Cl substituting for Si at the Σ3 (112)[1-10] symmetric tilt grain boundary in fluorite CoSi2, 0.96 solute atoms per nm² / RPBE (remark: not checked against measurements) / segregation energy at the most favourable site relative to the corresponding bulk CoSi<sub>2</sub> site, negative if bound: -1.09 eV